DFT results

| Compound | Space group | Case | Theory | Remark | Result |
|---|---|---|---|---|---|
| bixbyite In2O3 | Ia-3 | Si on In's site next to interstitial O, charge 0, spin 1/2, on the In site with 6 O at a mean 2.19 Å, about C1 symmetry, nucleus: O with 3 In at 2.07 to 2.25 Å and 1 O at 2.09 Å, part of the defect and with the most spin | HSE06 | this charge is never the stable one | ¹⁷O A-tensor eigenvalue of smallest magnitude 50.3 MHz; ¹⁷O A-tensor eigenvalue of intermediate magnitude 50.6 MHz; principal component of A(¹⁷O) with the largest absolute value -280 MHz; core contribution to the ¹⁷O Fermi contact term 96.5 MHz |
| otherwise clean Ge(001)-2×1 | - | reaction PH2* → PH* + H* (decomposition of an adsorbed fragment; the group's H moves to a surface Ge atom that is two bonds from its site, and its P atom bonds to a surface Ge atom that is two bonds from its site) at the two atoms of one dimer (Ge-PH2 and Ge-H), 2.56 nm² cell | r2SCAN+rVV10 | a bare dimer is flat rather than buckled in some state | bond distance of the new H-Ge bond in the product state 1.54 Å; bond distance of the new P-Ge bond in the product state 2.46 Å |